With rVV10, we obtain for C14H12Cl6Si2 (P-1) (at 1.5 GPa) (remark: doubtful) a m_h* (harmonic average over directions) of 2.424 m_e.
Calculations on Mg2ZnO3 (I4/mmm, no. 139) (-1% biaxial strain in the (100) plane) with mBJ (remark: doubtful) yield a m_h* (harmonic average over directions) of 0.994 m_e.
Calculations on MgTiO3 (P4mm) with LDA (remark: doubtful) yield a m_h* (harmonic average over directions) of 1.329 m_e.
With rVV10, we obtain for C3H20N4Te10 (Fmm2, no. 42) a m_h* (harmonic average over directions) of 1.142 m_e.
Calculations on ScPS4 (P-1, no. 2) (-2.25% biaxial strain in the (001) plane, other dimensions held) with r2SCAN+D3(BJ) yield a m_h* (harmonic average over directions) of 1.175 m_e, an energy difference ΔE with respect to the unstrained lattice of 7.357 meV/atom and a direction-averaged in-plane stress σ_ip (positive for tension) of -2.407 GPa.
Calculations on Ba2GaNbO6 (P4/mmm, no. 123) with GGA-PBEsol (remark: doubtful) yield a m_h* (harmonic average over directions) of 1.444 m_e.
Calculations on Ne (Im-3m) with HSE06+D3 (remark: doubtful: two programs disagree under rVV10) yield a m_h* (harmonic average over directions) of 6.025 m_e.
Calculations on Ca2TeCl2 (P-3m1, no. 164) with HLE16 (remark: doubtful) yield a m_h* (harmonic average over directions) of 0.948 m_e.
Calculations on TaNbO5 (Pm, no. 6) (+2.4% biaxial strain in the (001) plane) with LDA (remark: doubtful) yield a m_h* (harmonic average over directions) of 2.158 m_e.
Calculations on ordered CdAl1.5Ga0.5S4 (C2, no. 5) with mBEEF (remark: doubtful) yield a m_h* (harmonic average over directions) of 0.997 m_e.
With GGA-PBEsol, we obtain for Ba2SiO4 (P21/m, no. 11) (-3.6% biaxial strain in the (100) plane, other dimensions held) (remark: doubtful) a m_h* (harmonic average over directions) of 4.968 m_e.
With LDA, we obtain for Ge2C3 (C2/m) a m_h* (harmonic average over directions) of 0.250 m_e.